| compound | symmetry | case | method | remark | energy relative to the P3m1 order with 33% unlike pairs [meV/atom] |
|---|---|---|---|---|---|
| trigonal In6N3PAs2 | P3m1, #156 | P3m1 atomic arrangement with 8% mixed pairs | PET-MAD-S 1.6 (machine-learned potential) | - | -11.60 |
| trigonal Ga3PAsSb | P3m1, #156 | P3m1 atomic arrangement with 25% mixed pairs | r²SCAN | - | -0.065 |
| monoclinic LiGeBiSe3 | Cm, #8 | - | PET-MAD-S 1.6 (machine-learned potential) | - | 12.04 |
| InAlBAs3 | P3m1 | P3m1 order with 50% unlike pairs | GAM | doubtful: it includes the strain energy of another functional's geometry | -38.93 |
| Sn3S2Se2Te2 | P3m1 | P3m1 order with 0% unlike pairs | r²SCAN-L | doubtful: it includes the strain energy of another functional's geometry | -4.466 |
| trigonal Pt3SeS3Te2 | P3m1, #156 | P3m1 atomic arrangement with 17% mixed pairs | HSE06+D3(BJ) | doubtful: it includes the strain energy of another functional's geometry | -0.168 |